First-principles data

Q: What does PBEsol give for cubic Al2Zr (space group No. 227) (remark: doubtful: differences from other cells or methods may come from unequal k-meshes, smearings or other settings)?
A: The polycrystalline longitudinal sound velocity is 7.353 km/s, the transverse wave speed cT in a polycrystalline solid is 4.589 km/s and the Debye temperature from elastic constants is 581.5 K.

Q: What does PET-OMat-S (machine-learned potential) give for monoclinic ZnMgLi4SiGeO8 (space group No. 6)?
A: The atomic volume is 10.8 Å^3/atom.

Task: estimate the rev-vdW-DF2 result for Ge4SSe2Te (space group Pm) (-2.25% uniaxial strain along [010]).
Answer: atomic volume 24.0 Å^3/atom

Task: estimate the PBE result for tetragonal InLiF2 (space group No. 123).
Answer: me* 0.20 m0

Q: What does SevenNet-0+D3(BJ) (machine-learned potential) give for tetragonal MnCl2 (space group No. 137) (remark: not the ground state; doubtful: it relaxed to a cell whose proportions differ from the given one's by over 8%)?
A: The G_VRH is 6.07 GPa, the aggregate Young's modulus Y (VRH) is 16.54 GPa, the single-crystal elastic constant C11 is 37.95 GPa, the single-crystal elastic constant C12 is 11.25 GPa, the single-crystal elastic constant C13 is 15.50 GPa and the single-crystal elastic constant C33 is 23.17 GPa.

Task: estimate the PBE+D3(BJ) result for LiOH (space group P4/nmm) (-1.5% uniaxial strain along [100]).
Answer: c lattice constant 4.092 Å, density 1.602 g/cm³, mean nearest-neighbour (NN) spacing 1.291 Å, min. H–1NN distance 0.969 Å, distance from H to its farthest first-shell neighbor 0.969 Å and average lateral strain 0.444 %
Experimentally, unstrained LiOH (P4/nmm) has a density of 1.46 g/cm³ (293 K). Experimentally, unstrained LiOH (tetragonal, P4/nmm) has a = 3.56, c = 4.34 Å.

Task: estimate the SevenNet-0 (machine-learned potential) result for monoclinic WNb3O8 (space group No. 12) (ε_[010] = +1.5%, uniaxial) (remark: doubtful: it relaxed to a cell whose proportions differ from the given one's by over 8%).
Answer: strain-induced change in total energy 0.877 meV/atom and uniaxial stress (+ tensile, − compressive) 1.533 GPa

Q: What does PBEsol give for TaNbN2 (space group Imm2) (+2.4% biaxial strain in the (001) plane, other dimensions held) (remark: doubtful)?
A: The density of states within about 0.2 eV of the Fermi energy is 0.056 states/eV per atom.